## Sc2MgPd4In (P4/mmm, no. 123)
DFT (r2SCAN) results
ω_p: 5.54 eV
rms electron group velocity at E_F: 6.16 ×10⁵ m/s
figure of merit ρ_0λ: 10.4 ×10⁻¹⁶ Ω m²
lowest free-carrier plasma energy: 5.41 eV
maximum Drude plasma frequency: 5.60 eV
electrical resistivity times electron mean free path (ρ·λ) for transport along the best axis: 10.4 ×10⁻¹⁶ Ω m²